## 4H-CSi, Ca_C defect, 4H polytype, Ca on the hexagonal C site and relaxed off it, q = +3, 1 unpaired electron, carrier scattering excluded, 1e20 defects/cm³, averaged over directions
HSE06 (partly with r²SCAN force constants) + T-matrix and Boltzmann transport results
remark: the same calculation in r2SCAN missed its lab check on dopants that give free carriers; the defect's scattering is probably a little low; leaves out scattering by the defect's spin or reorientation; may not be converged in the phonon mesh; rough, as its electronic state depends on the k-points
reduction of the lattice thermal conductivity at 300 K: 74 %
added thermal resistivity at 300 K: 6.0 m K/kW

## monoclinic HfO₂, C_O-La_Hf associate, oxygen site having 3 hafnium neighbours, mean distance 2.08 Å, excess of spin-up over spin-down worth 1 μB at charge +2 and 2 μB at charge +1, charge +1 relaxed to a metastable form
r2SCAN results
remark: it has rearranged away from the named sites; one charge is never the lowest (negative U); a lower electronic state was found; the host also self-traps holes; from an extrapolated curve; such barriers missed their lab check, and real ones can be far lower
classical capture barrier from the configuration-coordinate curves (hole capture at charge +1): 1.40 eV

## gaseous InMe2(CH2Ph), name: (benzyl)dimethylindium
binary-encounter-Bethe (BEB) theory on Hartree-Fock orbitals with an ωB97M-V threshold results
remark: this method missed its lab check
peak total electron-impact ionization cross section: 25.4 Å²

## O-substituted 2H-MoS₂ (P63/mmc, 6.25% of the S sublattice, 2.3×10²¹ dopants/cm³), layered bulk, neutral dopants in a periodic supercell, undoped r2SCAN+rVV10 lattice parameters, without SOC
TASK on r²SCAN+rVV10 geometries results
remark: not checked against measurements
shift of the valence band edge on doping (aligned at the host's cores): 0.079 eV
spectral weight kept by the valence band edge: 92 %
share of the valence band edge on O: 5.3 %
shift of the conduction band edge on doping (aligned at the host's cores): 0.077 eV
spectral weight kept by the conduction band edge: 94 %
share of the conduction band edge on O: 1.4 %